crystal & symmetry & theory & remark & formation energy [eV per atom] \\
\hline
MnZn & No. 123 & PBEsol & - & 0.10 \\
SrCd₄O₅ & No. 12 & MACE-MPA-0 (machine-learned potential) & - & -1.50 \\
IrSi₂ & No. 225 & LAK & - & -0.48 \\
Ga₃Al₄As₆Sb & No. 44 & r2SCAN & - & -0.49 \\
NaCaTlGe & No. 216 & RPA@r²SCAN & - & -0.23 \\
SnGeS₄ & No. 112 & PBEsol & - & -0.34 \\
Au3VS3Te & R3m & HSE06 & - & -0.32 \\
CsRbH₂Cl₄ & No. 97 & BEEF-vdW & doubtful: it includes the strain energy of another functional's geometry & -1.36 \\
Al₅As₂Sb₃ & No. 166 & PBEsol & - & -0.08 \\
Cd₂Hg₃ZnS₆ & No. 8 & MACE-MPA-0+D3(BJ) (machine-learned potential) & - & -0.46 \\
Ni₉AuBi₂ & No. 123 & r2SCAN & - & 0.17 \\
La₂BiSbO₄Te₂ & No. 38 & r2SCAN & - & -2.13 \\